First-principles data

Crystal	Symmetry	Case	Functional	Result
CeRhAl4Si2	P4/mmm	-	PBE	mass per unit volume 4.73 g/cm^3; energy above the lowest-energy combination of other phases -32 meV per atom; cohesion energy 4.73 eV atom⁻¹; total density of states (TDOS) at EF 0.73 per eV per atom
Nb7O14I8	C2/m	no spin	r2SCAN+rVV10	mass per unit volume 4.53 g/cm^3; cohesion energy 5.54 eV atom⁻¹